Simulation summary

subsurface interstitial N under the ferromagnetic Co(0001) surface, N in its lowest-energy position at depths up to 2.15 Å, 2.1 atoms nm⁻² / rev-vdW-DF2 / largest atomic displacement in the host lattice 0.19 Å / host strain energy E_strain 0.59 eV
perovskite-type SrTiO3 in which calcium replaces 4 of the strontium atoms in 8 formula units, one quasi-random cell, (001) film at -1% biaxial strain, space group Pm / r²SCAN+rVV10 (remark: not checked against measurements; for one orientation of the dopants) / average Sr bond length 2.657 Å / shortest Sr bond length 2.469 Å / effective coordination number (ECN) of strontium 10.1 / largest deviation of Sr from its ideal lattice site 0.12 Å / average Ca bond length 2.526 Å / shortest Ca bond length 2.317 Å
one added water molecule (whole or as two hydroxyls) in amorphous Ga-Zn oxide (Ga:Zn = 1:5), at a site beside a void where it rests at charge 0 as two hydroxyls, with O bonded to Ga at 1.83 Å, Zn at 1.89 Å, and O bonded to Zn at 1.97 Å, Zn at 2.07 Å / HISS (remark: a learned potential made the glass; not checked against measurements, and a related check on crystals missed; one site in one model; includes a lasting rearrangement of the glass) / dissociation energy ΔE_diss (intact molecule → two hydroxyls) -0.12 eV
AlHCl2(ads) → AlHCl(ads) + Cl(ads) on the Ni(111) surface / RPBE//rev-vdW-DF2 (remark: DFT didn't follow the whole path) / intrinsic activation energy of the surface step, from the adsorbed reactant 0.05 eV / apparent activation energy relative to the gas-phase reactant -0.61 eV
PtSi (Pnma, orthorhombic), freestanding 0.84-nm-thick (100)-oriented thin film, 12 atomic planes, both surfaces ending in Si 0.96 Å above the adjacent Pt plane as cut / DFT-r2SCAN (remark: this method missed its lab check on elements' work functions) / work function 5.00 eV
formation of the SiCl2⁻ product ion from gas-phase SiCl2(CO)⁻ by CO loss / ωB97M-V//ωB97X-D3(BJ) (remark: not checked against measurements) / D(0 K) 0.25 eV
amorphous HfO2 surface bearing 6.7 OH groups per nm², reaction ethanedithiol → C2H5S2* + H* (by S-H scission; ethanedithiol = 1,2-ethanedithiol), cell footprint 1.19 nm² / rev-vdW-DF2//r²SCAN+rVV10 (remark: not checked against measurements; one patch of a glass that a learned potential made) / reaction energy from the separated reactants to the adsorbed products -0.78 eV
amorphous In-Ga-Zn oxide (In:Ga:Zn = 2:2:1), 15 non-hydroxyl O atoms (those within 4 Å of the defect) at interstitial H (charge -1; as a hydroxyl; nearest metals Zn at 2.3 Å, Ga at 2.4 Å, Ga at 2.4 Å, In at 2.8 Å and In at 2.9 Å) / DFT-r2SCAN (remark: not checked against measurements; a learned potential made the glass; it may ionize in a larger cell; metals trap two of the electrons, and in HSE06 such forms are almost never as stable as charge +1; without the cell's charged background, about 0.2 eV higher per unit of positive charge) / mean initial-state ΔEB(O 1s) relative to the same atoms with no defect -0.25 eV